{"compound": "LuWO4", "space_group": "Cmmm", "method": "MACE-MPA-0 (machine-learned potential)", "lowest optical phonon at the zone centre (negative if imaginary) [cm⁻¹]": 83.68}
{"compound": "CdLa3O", "space_group": "Pm-3m", "system": "-1% uniaxial strain along [110]", "method": "r2SCAN+D3(BJ)", "energy relative to the unstrained cell [meV/atom]": 0.818, "uniaxial stress, positive in tension [GPa]": -0.995}